4H-SiC in P6_3mc, vacancy–Cl defect pair (V_Si–Cl_C), 4H polytype, charge +1, spin 1, on the hexagonal site of Si and the quasi-cubic site of C, about Cs symmetry, nucleus: Cl with 3 Si at 2.26 to 2.29 Å, part of the defect, 3.05 Å from the atom with the most spin; PBEsol on HSE06 geometries (remark: the isotropic part lacks core polarization; in a test radical the isotropic part was over 25% off the all-electron value); isotropic part of the ³⁵Cl hyperfine interaction -5.70 MHz; b(³⁵Cl) (with A∥ = a + 2b) -0.17 MHz